First-principles data

Within PET-MAD-S 1.6 (machine-learned potential), the (001) surface of Sr2Bi3 [Pnna] (6.6 Å film) is found to have a specific surface energy of 0.69 J/m².
D022 MoNi3 (100) (film thickness 5.3 Å) was studied in MACE-MPA-0 (machine-learned potential), where its specific surface energy equals 2.51 J/m².
Within PBEsol, RuCoNiAl (100) [I-4m2] (film thickness 7.2 Å) is found to have a specific surface energy of 2.52 J/m².
Au2Ag7 (10-10) [P-62m] (film thickness 6.9 Å) was studied in HSE12s (remark: doubtful: it includes the strain energy of another functional's geometry), where its specific surface energy equals 0.76 J/m².